Within PBEsol on HSE06 geometries, Mg on Al's site next to Mg on Al's site in θ-Al2O3 (C2/m) (charge 0, spin 1, on the Al site with 6 O at a mean 1.93 Å and the Al site with 6 O at a mean 1.93 Å, about Ci symmetry, nucleus: O with 2 Al at 1.82 to 1.96 Å and 1 Mg at 2.13 Å, with the most spin, mean of 2 alike) is found to have an isotropic ¹⁷O hyperfine coupling a of -9.77 MHz, an axial ¹⁷O hyperfine coupling b (A∥ = a + 2b) of -33.9 MHz, a quadrupole coupling eQVzz/h of ¹⁷O of -6.41 MHz and a net spin on the atom (in its Voronoi cell) of 0.458 electrons.